DFT results

corundum (Al2O3), Bi substitutional on Al, energetically preferred configuration in each charge state
functional: DD-r2SCAN
remark: not checked against measurements
lowest diagonal component of the elastic dipole tensor in its principal axes, for charge state +2 and a Fermi level at the valence band edge (positive if it swells the crystal): 17.6 eV
middle principal elastic dipole moment at charge +2, Fermi level at VBM (sign convention: positive expands the crystal): 17.6 eV
largest elastic dipole eigenvalue at charge +2, Fermi energy at the valence-band maximum (positive if the lattice expands): 30.9 eV

m-HfO2, F-N pair (F_O–N_O), charge -1, spin 1/2, on the O site with 4 Hf at a mean 2.20 Å and the O site with 3 Hf at a mean 2.08 Å, about C1 symmetry, nucleus: Hf with 7 O at 2.05 to 2.23 Å, 3.38 Å from the atom with the most spin
functional: DD-PBE0 on HSE06 geometries
spin density integrated over the atom's Voronoi cell: 0.029 electrons

Si(111) with one F on each top Si atom, etch step (*Si)2SiF2 + HF(g) → (*Si)SiF3 + *SiH (HF breaking the Si-Si back bond; once the site has reacted with 1 F2), 1.15 nm² surface cell
functional: rev-vdW-DF2//r2SCAN+rVV10
remark: not checked against measurements; an adsorbed atom starts beneath the surface
adsorption energy before reaction (negative if bound): -0.15 eV
reaction energy relative to the separated reactants, at the most favorable site found: -1.08 eV

3C-SiC, Sc substitutional on Si, net charge -1 per defect, number density 1 x 10^20/cm^3, scattering by free charge carriers excluded
functional: PBEsol (partly with r2SCAN force constants) + T-matrix and Boltzmann transport
remark: the same calculation in r2SCAN missed its lab check on dopants that give free carriers; from a small supercell, whose images affect the defect strongly
mean phonon-defect scattering rate at 2 THz (mass perturbation only): 0.029 ns⁻¹
mean phonon-defect scattering rate at 3 THz (mass perturbation only): 0.17 ns⁻¹
mean phonon-defect scattering rate at 4 THz (mass perturbation only): 0.68 ns⁻¹
mean phonon-defect scattering rate at 6 THz (mass perturbation only): 7.1 ns⁻¹
mean phonon-defect scattering rate at 8 THz (mass perturbation only): 40 ns⁻¹
mean phonon-defect scattering rate at 12 THz (mass perturbation only): 24 ns⁻¹

gaseous [In(OSiMe3)3]2
functional: PBE0-D3(BJ)
μ: 0.03 D
HOMO level: -7.63 eV
calculated HOMO/LUMO gap, ΔE_H-L: 6.11 eV
ZPVE: 1816.1 kJ mol⁻¹
standard molar entropy at 298 K: 1312 J/(mol K)
wavenumber of the strongest IR-active mode in the harmonic approximation: 870 cm⁻¹

zinc-blende SiGe (F-43m), B interstitial, alloy with ordered site occupancies, energetically preferred defect structure taken separately for each charge
functional: DFT (r2SCAN)
remark: not checked against measurements
transition level (+1/-1) above E_v: 0.44 eV
pressure coefficient of the (+1/-1) transition level relative to the valence band maximum: 9 meV/GPa
pressure coefficient of the depth of the (+1/-1) charge transition level below the conduction band edge: -26 meV/GPa

transition state in the aqueous oxidation of the Ge-H bond of Ge(SiH3)3-H (a cluster model of SiGe) by HO2⁻, 3 further explicit waters, etchant at 1 mol/L, one-step oxidation; at this point: Ge-O forms, H-O forms, Ge-H breaks and O-O breaks
functional: B3LYP-D4/C-PCM
interatomic distance r(Ge-H) for the bond to the departing group: 1.676 angstrom
modulus of the imaginary frequency ω_i: 746 cm⁻¹
forming Ge–O bond distance: 2.844 angstrom
angle between the forming bond and the leaving-group bond: 13 degrees

Ge (Fd-3m), O_i at the 90° Shockley partial, Burgers vector 1/6⟨112⟩, line along ⟨110⟩, glide plane (111), core structure: glide set, with the double-period reconstruction, one defect per 16.1 Å of line
functional: DFT (r2SCAN)
remark: this method missed its lab check in Si
dislocation binding energy of the defect with charge 0, positive if attractive: 0.95 eV

dissociation step *CCHCH2CCCHCHC → *CCH2CHC + *CCHCHC on the (211) facet of Rh
functional: optB88-vdW//rev-vdW-DF2
remark: the same calculation in rev-vdW-DF2 missed its lab check
activation energy from the adsorbed reactant: 1.69 eV

cubic perovskite SrTiO3, Na interstitial
functional: hybrid DFT (HSE06)
shortest Na–O bond length, q = +1: 2.06 angstrom

I loss from SiBrI2* to give SiBrI* and I* on the Si-terminated (10-11) facet of hexagonal-phase MoSi2
functional: harmonic transition-state theory on RPBE//rev-vdW-DF2
remark: the surface itself rearranges
log10 of the rate constant of the forward reaction in s⁻¹ at 200 °C: 12.0
log10 of the rate constant of the forward reaction in s⁻¹ at 300 °C: 12.2
log10 of the rate constant of the forward reaction in s⁻¹ at 400 °C: 12.3
log10 of the backward rate constant in site⁻¹ s⁻¹ at 300 °C and unit coverages: 5.0

α-cristobalite SiO2(101) with 4.9 OCH3 per nm², recoil ejection of H from the surface, PKA: outermost H with 1 H–C bond to the surface, direction: outward normal, cell: 1.63 nm², temperature: 0 K
functional: r2SCAN molecular dynamics
remark: not checked against measurements; from the kinematics of one elastic head-on hit from behind, so not a sputtering threshold
He ion energy at which the maximum energy transfer equals the threshold recoil energy: 7.51 eV
Ne ion energy at which the maximum energy transfer equals the threshold recoil energy: 26.7 eV
Ar ion energy at which the maximum energy transfer equals the threshold recoil energy: 50.3 eV
Kr ion energy at which the maximum energy transfer equals the threshold recoil energy: 103 eV
Xe ion energy at which the maximum energy transfer equals the threshold recoil energy: 160 eV
lowest primary electron energy able to impart the threshold recoil: 2.22 keV